Calculated properties

Ti2Mn3PtC (space group P4/mmm) / r²SCAN / transport spin polarisation P_t -2 % / minimum plasma frequency over all directions 3.00 eV / maximum plasma frequency over all directions 4.58 eV / product of bulk resistivity and electron mean free path 10.9 10⁻¹⁶ Ω m² / best-axis resistivity scaling figure of merit ρ_0 × λ 8.9 10⁻¹⁶ Ω m² / ρ_0λ along the worst transport axis 19.2 10⁻¹⁶ Ω m²
ZrMnSi (space group Pnma) / r²SCAN / transport spin polarisation P_t 0.0 % / minimum plasma frequency over all directions 1.09 eV / maximum plasma frequency over all directions 1.53 eV / product of bulk resistivity and electron mean free path 64.9 10⁻¹⁶ Ω m² / best-axis resistivity scaling figure of merit ρ_0 × λ 50.1 10⁻¹⁶ Ω m² / ρ_0λ along the worst transport axis 89.1 10⁻¹⁶ Ω m²
antiperovskite Co3SnN / r²SCAN / transport spin polarisation P_t 34 % / minimum plasma frequency over all directions 3.08 eV / maximum plasma frequency over all directions 3.08 eV / product of bulk resistivity and electron mean free path 15.1 10⁻¹⁶ Ω m² / best-axis resistivity scaling figure of merit ρ_0 × λ 15.1 10⁻¹⁶ Ω m² / ρ_0λ along the worst transport axis 15.1 10⁻¹⁶ Ω m²
Mn3GaN (space group Pm-3m) / r²SCAN / transport spin polarisation P_t 16 % / minimum plasma frequency over all directions 4.47 eV / maximum plasma frequency over all directions 4.47 eV / product of bulk resistivity and electron mean free path 11.4 10⁻¹⁶ Ω m² / best-axis resistivity scaling figure of merit ρ_0 × λ 11.4 10⁻¹⁶ Ω m² / ρ_0λ along the worst transport axis 11.4 10⁻¹⁶ Ω m²
ThMn2Si2 (space group I4/mmm) / r²SCAN / transport spin polarisation P_t 0.0 % / minimum plasma frequency over all directions 2.07 eV / maximum plasma frequency over all directions 2.87 eV / product of bulk resistivity and electron mean free path 30.3 10⁻¹⁶ Ω m² / best-axis resistivity scaling figure of merit ρ_0 × λ 21.4 10⁻¹⁶ Ω m² / ρ_0λ along the worst transport axis 38.1 10⁻¹⁶ Ω m²
half-Heusler TiFeSb / r²SCAN / transport spin polarisation P_t -92 % / minimum plasma frequency over all directions 3.17 eV / maximum plasma frequency over all directions 3.17 eV / product of bulk resistivity and electron mean free path 20.8 10⁻¹⁶ Ω m² / best-axis resistivity scaling figure of merit ρ_0 × λ 20.8 10⁻¹⁶ Ω m² / ρ_0λ along the worst transport axis 20.8 10⁻¹⁶ Ω m²
Fe3GeTe2 (space group P63/mmc) / r2SCAN+rVV10 / transport spin polarisation P_t 66 % / Fermi velocity (RMS average) 4.62 10⁵ m/s / minimum plasma frequency over all directions 2.11 eV / product of bulk resistivity and electron mean free path 22.5 10⁻¹⁶ Ω m² / best-axis resistivity scaling figure of merit ρ_0 × λ 17.4 10⁻¹⁶ Ω m² / ρ_0λ along the worst transport axis 53.7 10⁻¹⁶ Ω m²
ThMnRh2 (space group Fm-3m) / r²SCAN / transport spin polarisation P_t -4 % / minimum plasma frequency over all directions 4.39 eV / maximum plasma frequency over all directions 4.39 eV / product of bulk resistivity and electron mean free path 14.4 10⁻¹⁶ Ω m² / best-axis resistivity scaling figure of merit ρ_0 × λ 14.4 10⁻¹⁶ Ω m² / ρ_0λ along the worst transport axis 14.4 10⁻¹⁶ Ω m²
MnCoGe (space group Pnma) / r²SCAN / transport spin polarisation P_t 98 % / minimum plasma frequency over all directions 2.63 eV / maximum plasma frequency over all directions 2.93 eV / product of bulk resistivity and electron mean free path 34.7 10⁻¹⁶ Ω m² / best-axis resistivity scaling figure of merit ρ_0 × λ 31.4 10⁻¹⁶ Ω m² / ρ_0λ along the worst transport axis 43.4 10⁻¹⁶ Ω m²
Fe3Pt2Ga (space group Cmmm) / r2SCAN+rVV10 / transport spin polarisation P_t 48 % / Fermi velocity (RMS average) 4.80 10⁵ m/s / minimum plasma frequency over all directions 4.40 eV / product of bulk resistivity and electron mean free path 11.9 10⁻¹⁶ Ω m² / best-axis resistivity scaling figure of merit ρ_0 × λ 9.9 10⁻¹⁶ Ω m² / ρ_0λ along the worst transport axis 14.4 10⁻¹⁶ Ω m²
FeCoP (space group Pnma) / r²SCAN / transport spin polarisation P_t 50 % / minimum plasma frequency over all directions 2.17 eV / maximum plasma frequency over all directions 2.33 eV / product of bulk resistivity and electron mean free path 33.0 10⁻¹⁶ Ω m² / best-axis resistivity scaling figure of merit ρ_0 × λ 25.1 10⁻¹⁶ Ω m² / ρ_0λ along the worst transport axis 47.1 10⁻¹⁶ Ω m²
VMoFe (space group I4mm) / r²SCAN / transport spin polarisation P_t 0.0 % / minimum plasma frequency over all directions 3.06 eV / maximum plasma frequency over all directions 3.48 eV / product of bulk resistivity and electron mean free path 16.9 10⁻¹⁶ Ω m² / best-axis resistivity scaling figure of merit ρ_0 × λ 16.3 10⁻¹⁶ Ω m² / ρ_0λ along the worst transport axis 17.2 10⁻¹⁶ Ω m²